## CsCl-type LiPd (Pm-3m)
r2SCAN meta-GGA results
average QTAIM atomic volume of Li: 3.0 Å³
average QTAIM atomic volume of Pd: 22.9 Å³

## NaLiSnBr4 (Imma)
r2SCAN+rVV10 results
average QTAIM atomic volume of Na: 9.4 Å³
average QTAIM atomic volume of Li: 4.1 Å³
average QTAIM atomic volume of Sn: 23.3 Å³
average QTAIM atomic volume of Br: 41.9 Å³

## CaMgPt2Ga (I-4m2)
r2SCAN meta-GGA results
average QTAIM atomic volume of Ca: 13.7 Å³
average QTAIM atomic volume of Mg: 5.7 Å³
average QTAIM atomic volume of Pt: 30.4 Å³
average QTAIM atomic volume of Ga: 16.9 Å³

## Ti4CuAlC2 (P-6m2)
r2SCAN meta-GGA results
average QTAIM atomic volume of Ti: 9.9 Å³
average QTAIM atomic volume of Cu: 19.8 Å³
average QTAIM atomic volume of Al: 22.1 Å³
average QTAIM atomic volume of C: 12.8 Å³

## BiInAl2Se6 (C2/c)
r2SCAN+rVV10 results
average QTAIM atomic volume of Bi: 23.5 Å³
average QTAIM atomic volume of In: 17.2 Å³
average QTAIM atomic volume of Al: 6.5 Å³
average QTAIM atomic volume of Se: 34.9 Å³

## RbGa2P5O16 (Pc)
r2SCAN meta-GGA results
average QTAIM atomic volume of Rb: 29.1 Å³
average QTAIM atomic volume of Ga: 6.7 Å³
average QTAIM atomic volume of P: 2.8 Å³
average QTAIM atomic volume of O: 15.8 Å³

## Ca2NiMnO6 (P312)
r2SCAN+U results
average QTAIM atomic volume of Ca: 12.1 Å³
average QTAIM atomic volume of Ni: 6.8 Å³
average QTAIM atomic volume of Mn: 6.6 Å³
average QTAIM atomic volume of O: 14.4 Å³

## TmOs2Si2 (I4/mmm)
r2SCAN meta-GGA results
average QTAIM atomic volume of Tm: 14.6 Å³
average QTAIM atomic volume of Os: 21.7 Å³
average QTAIM atomic volume of Si: 11.9 Å³

## Rb2NaCdF6 (Fm-3m)
r2SCAN meta-GGA results
average QTAIM atomic volume of Rb: 25.0 Å³
average QTAIM atomic volume of Na: 7.5 Å³
average QTAIM atomic volume of Cd: 12.3 Å³
average QTAIM atomic volume of F: 15.8 Å³

## Na4Pu3ZrS8 (R-3m)
r2SCAN meta-GGA results
average QTAIM atomic volume of Na: 9.4 Å³
average QTAIM atomic volume of Pu: 20.6 Å³
average QTAIM atomic volume of Zr: 13.4 Å³
average QTAIM atomic volume of S: 31.7 Å³

## Rb3As2Br6Cl3 (P-3m1)
r2SCAN+rVV10 results
average QTAIM atomic volume of Rb: 28.9 Å³
average QTAIM atomic volume of As: 15.1 Å³
average QTAIM atomic volume of Br: 36.4 Å³
average QTAIM atomic volume of Cl: 30.4 Å³

## AgCrSnCl6 (P312)
r2SCAN+U+rVV10 results
average QTAIM atomic volume of Ag: 18.9 Å³
average QTAIM atomic volume of Cr: 9.3 Å³
average QTAIM atomic volume of Sn: 22.4 Å³
average QTAIM atomic volume of Cl: 28.2 Å³

## HfTaPt4 (C2/m)
r2SCAN meta-GGA results
average QTAIM atomic volume of Hf: 11.8 Å³
average QTAIM atomic volume of Ta: 12.0 Å³
average QTAIM atomic volume of Pt: 19.0 Å³

## CaY4Zn5 (P4/mmm)
r2SCAN meta-GGA results
average QTAIM atomic volume of Ca: 15.4 Å³
average QTAIM atomic volume of Y: 17.6 Å³
average QTAIM atomic volume of Zn: 28.8 Å³

## Sr7Zr(BO3)6 (R-3)
r2SCAN meta-GGA results
average QTAIM atomic volume of Sr: 17.0 Å³
average QTAIM atomic volume of Zr: 9.8 Å³
average QTAIM atomic volume of B: 1.6 Å³
average QTAIM atomic volume of O: 16.0 Å³

## V2Ga3 (P4/m)
r2SCAN meta-GGA results
average QTAIM atomic volume of V: 11.9 Å³
average QTAIM atomic volume of Ga: 15.9 Å³

## Fe3(O2)4(PO4)2 (P-1)
r2SCAN+U+rVV10 results
average QTAIM atomic volume of Fe: 10.8 Å³
average QTAIM atomic volume of P: 2.8 Å³
average QTAIM atomic volume of O: 15.4 Å³

## Ti3PdC (I4/mcm)
r2SCAN meta-GGA results
average QTAIM atomic volume of Ti: 10.3 Å³
average QTAIM atomic volume of Pd: 26.6 Å³
average QTAIM atomic volume of C: 13.6 Å³

## Ba2Ag5AmS6 (C2/m)
r2SCAN meta-GGA results
average QTAIM atomic volume of Ag: 20.1 Å³
average QTAIM atomic volume of Ba: 26.2 Å³
average QTAIM atomic volume of Am: 20.1 Å³
average QTAIM atomic volume of S: 26.1 Å³

## Hf4Mn3Rh (P2/m)
r2SCAN meta-GGA results
average QTAIM atomic volume of Hf: 16.1 Å³
average QTAIM atomic volume of Mn: 17.8 Å³
average QTAIM atomic volume of Rh: 22.7 Å³

## Pb5ZnGa6S15 (Ama2)
r2SCAN meta-GGA results
average QTAIM atomic volume of Pb: 25.5 Å³
average QTAIM atomic volume of Zn: 13.4 Å³
average QTAIM atomic volume of Ga: 12.2 Å³
average QTAIM atomic volume of S: 28.3 Å³

## Ba2LaZrO6 (C2/m)
r2SCAN meta-GGA results
average QTAIM atomic volume of Ba: 24.2 Å³
average QTAIM atomic volume of La: 17.8 Å³
average QTAIM atomic volume of Zr: 10.0 Å³
average QTAIM atomic volume of O: 15.3 Å³

## Cs5PtAu2 (Pbam)
r2SCAN meta-GGA results
average QTAIM atomic volume of Cs: 42.2 Å³
average QTAIM atomic volume of Pt: 48.9 Å³
average QTAIM atomic volume of Au: 51.5 Å³

## Co2MnFe3(PO4)6 (R3)
r2SCAN+U results
average QTAIM atomic volume of Co: 9.7 Å³
average QTAIM atomic volume of Mn: 6.6 Å³
average QTAIM atomic volume of Fe: 7.5 Å³
average QTAIM atomic volume of P: 2.8 Å³
average QTAIM atomic volume of O: 14.8 Å³

## Fe8Sn (I4/mmm)
r2SCAN meta-GGA results
average QTAIM atomic volume of Fe: 12.4 Å³
average QTAIM atomic volume of Sn: 17.4 Å³

## Sc5Ir4Si10 (P4/mbm)
r2SCAN meta-GGA results
average QTAIM atomic volume of Sc: 11.0 Å³
average QTAIM atomic volume of Ir: 25.2 Å³
average QTAIM atomic volume of Si: 15.5 Å³

## Ba3Ga3As5 (R-3c)
r2SCAN+rVV10 results
average QTAIM atomic volume of Ba: 29.1 Å³
average QTAIM atomic volume of Ga: 16.4 Å³
average QTAIM atomic volume of As: 36.1 Å³

## thallous hydroxide (P2_1)
r2SCAN+rVV10 results
average QTAIM atomic volume of Tl: 28.9 Å³
average QTAIM atomic volume of O: 16.0 Å³
average QTAIM atomic volume of H: 3.0 Å³

## Sr3Pd3Zn8 (Immm)
r2SCAN meta-GGA results
average QTAIM atomic volume of Sr: 18.8 Å³
average QTAIM atomic volume of Pd: 22.2 Å³
average QTAIM atomic volume of Zn: 19.4 Å³

## AgHf2S4 (Fd-3m)
r2SCAN meta-GGA results
average QTAIM atomic volume of Ag: 21.5 Å³
average QTAIM atomic volume of Hf: 12.9 Å³
average QTAIM atomic volume of S: 25.8 Å³

## MgNi7B3 (I4_1/amd)
r2SCAN meta-GGA results
average QTAIM atomic volume of Mg: 5.1 Å³
average QTAIM atomic volume of Ni: 11.1 Å³
average QTAIM atomic volume of B: 7.5 Å³

## BaNi4As3 (P4/mmm)
r2SCAN meta-GGA results
average QTAIM atomic volume of Ba: 25.8 Å³
average QTAIM atomic volume of Ni: 12.7 Å³
average QTAIM atomic volume of As: 21.0 Å³